With LDA, we obtain for the (100) surface plane of tetragonal TbAgTe2 (terbium silver telluride) [P-421m, tetragonal] (3.5 Å thick) (remark: not the ground state; doubtful: it includes the strain energy of another functional's geometry) a γ_surf of 0.8 J/m2.

With r2SCAN+rVV10, we obtain for the (11-20) surface plane of trigonal RhNi2Te6 (rhodium nickel telluride) [P-31m, trigonal] (13.4 Å thick) (remark: doubtful: it includes the strain energy of another functional's geometry) a γ_surf of 0.8 J/m2.

With LDA, we obtain for the (001) surface plane of tetragonal Zr2Si (zirconium silicide) [I4/mmm, tetragonal] (7.6 Å thick) (remark: doubtful: it includes the strain energy of another functional's geometry) a γ_surf of 2.0 J/m2.

Calculations on the (110) surface plane of tetragonal BaPt2As (barium platinum arsenide) [I-42d, tetragonal] (7.3 Å thick) with MS-B86bl (remark: doubtful: it includes the strain energy of another functional's geometry) yield a γ_surf of 0.8 J/m2.